Computed values

When the reaction [C5H4N]* + Mo(PhEt)2 → [C5H4N]Mo(PhEt)* + PhEt (Mo(PhEt)2 = bis(ethylbenzene)molybdenum) at a full inhibitor layer of pyridine (bound by pyridine → C5H4N* + ½ H2; 4.7 per nm²) on bare W(110) surface (in-plane cell area 1.48 nm², pressure of the gas 10 Pa) is calculated with transition-state theory on r²SCAN+rVV10 (remark: not checked against measurements; from a constrained structure, not a true saddle; with estimated vibrations), the log10 of the prefactor of the reaction from the adsorbed state in s⁻¹ (250 °C) is 11.6 and the log10 of the rate constant of the reaction from the adsorbed state in s⁻¹ (250 °C) is -34.6.
We ran transition-state theory on r²SCAN+rVV10 on the reaction [C2H3O2]* + HfCp2Cl2 → Cl* + [C2H3O2]Hf(C5H5)2Cl (HfCp2Cl2 = dichlorobis(cyclopentadienyl)hafnium) at a full inhibitor layer of acetic acid (bound by AcOH + OH* → C2H3O2* + H2O; 3.4 per nm²), less one molecule per cell, on amorphous SiO<sub>2</sub> with 4.1 OH/nm² (in-plane cell area 1.45 nm², pressure of the gas 10 Pa) (remark: not checked against measurements; one patch of a glass that a learned potential made; the slab has a lower form; with estimated vibrations) and found that its log10 of the prefactor of the reaction from the adsorbed state in s⁻¹ (250 °C) is 11.4 and its log10 of the rate constant of the reaction from the adsorbed state in s⁻¹ (250 °C) is -11.1.
We ran transition-state theory on r²SCAN+rVV10 on the reaction [C2H3O2]* + Ru(EtCp)(dmpd) → dmpd* + [C2H3O2]Ru(EtCp) (Ru(EtCp)(dmpd) = (2,4-dimethylpentadienyl)(ethylcyclopentadienyl)ruthenium) at a full inhibitor layer of acetic acid (bound by AcOH + NH2* → C2H3O2* + NH3; 4.3 per nm²), less one molecule per cell, on a-Si<sub>3</sub>N<sub>4</sub> surface bearing 4.3 NH<sub>2</sub> groups and 4.3 NH groups per nm² (in-plane cell area 1.16 nm², pressure of the gas 10 Pa) (remark: not checked against measurements; from a constrained structure, not a true saddle; its edge-sharing tetrahedra may be unusually reactive; one patch of a glass that a learned potential made; the slab has a lower form; with estimated vibrations) and found that its log10 of the prefactor of the reaction from the adsorbed state in s⁻¹ (250 °C) is 14.3 and its log10 of the rate constant of the reaction from the adsorbed state in s⁻¹ (250 °C) is -33.8.
We ran transition-state theory on r²SCAN+rVV10 on the reaction O-H* + MoO2Cl2 → O-MoO2Cl* + HCl at a full inhibitor layer of butylphosphonic acid (bound by BuPO3H2 + OH* → PC4H10O3* + H2O; 3.3 per nm²) on amorphous HfO<sub>2</sub> with 6.7 OH/nm² (in-plane cell area 1.19 nm², pressure of the gas 10 Pa) (remark: not checked against measurements; one patch of a glass that a learned potential made; with estimated vibrations) and found that its log10 of the prefactor of the reaction from the adsorbed state in s⁻¹ (400 °C) is 13.2 and its log10 of the rate constant of the reaction from the adsorbed state in s⁻¹ (400 °C) is 6.6.
We ran transition-state theory on r²SCAN+rVV10 on the reaction SiMe2(nOct)(NMe2) → SiMe2(nOct)* + NMe2* (SiMe2(nOct)(NMe2) = (dimethylamino)dimethyl(octyl)silane) on amorphous Al<sub>2</sub>O<sub>3</sub> with 7.2 OH/nm² (in-plane cell area 2.22 nm², pressure of the gas 10 Pa) (remark: this method missed its lab check on sticking probabilities; a lower path may exist; crowded by its periodic images; one patch of a glass that a learned potential made; the slab has a lower form; with estimated vibrations) and found that its log10 of the prefactor of the reaction from the adsorbed state in s⁻¹ (250 °C) is 13.1 and its log10 of the rate constant of the reaction from the adsorbed state in s⁻¹ (250 °C) is -8.6.
When the reaction Ru(tmm)(CO)3 → C7H5O3Ru* + H* (by C-H scission; Ru(tmm)(CO)3 = tricarbonyl(trimethylenemethane)ruthenium) at a full inhibitor layer of methanesulfonic acid (bound by MeSO3H → CH3SO3* + ½ H2; 5.7 per nm²), less one molecule per cell, on bare Ru(0001) surface (in-plane cell area 1.57 nm², pressure of the gas 10 Pa) is calculated with transition-state theory on r²SCAN+rVV10 (remark: not checked against measurements; the inhibitors move aside, over an unknown barrier; with estimated vibrations), the log10 of the prefactor of the reaction from the adsorbed state in s⁻¹ (250 °C) is 12.5 and the log10 of the rate constant of the reaction from the adsorbed state in s⁻¹ (250 °C) is -10.1.
We ran transition-state theory on r²SCAN+rVV10 on the reaction Ru(chd)(CO)3 → C9H7O3Ru* + H* (by C-H scission, on the surface's metal atoms; Ru(chd)(CO)3 = tricarbonyl(1,3-cyclohexadiene)ruthenium) at a full inhibitor layer of acetylacetone (enol) (bound by Hacac → C5H7O2* + ½ H2; 3.4 per nm²) on clean TiN (100) facet (in-plane cell area 1.78 nm², pressure of the gas 10 Pa) (remark: not checked against measurements; from a constrained structure, not a true saddle; its electronic state is in doubt; with estimated vibrations) and found that its log10 of the prefactor of the reaction from the adsorbed state in s⁻¹ (250 °C) is 12.3 and its log10 of the rate constant of the reaction from the adsorbed state in s⁻¹ (250 °C) is -34.5.